Compound & Space group & Theory & Bulk elastic modulus [GPa] \\
\hline
trigonal Tm15H4O15F11 & No. 156 & DFT-r2SCAN & 127 \\